Task: estimate the r2SCAN+rVV10 result for a surface W atom (bonded to 10 W, and to Ti of the adsorbate; level with the adsorbate-free surface's top heavy atom) beside the adsorbed product of the step TiCl4 → TiCl3* + Cl* on bare W(110) surface (at a coverage of 0.88/nm²) (remark: the product may have lower forms).
Answer: smallest bond length d(W–W) 2.67 Å, maximum W–W bond length 3.24 Å and W–Ti bond length to the adsorbate 2.64 Å